Computed values

When BiLaMg2O6 (space group R3) (R3-type order, 62% pairs of dissimilar atoms) is calculated with HSE06, the E_rel (reference: R3 ordering, 100% unlike pairs) is 78.96 meV atom⁻¹.
When MgLa2Te4 (space group R-3m) is calculated with optB88-vdW, the cell volume per atom is 36 A^3/atom.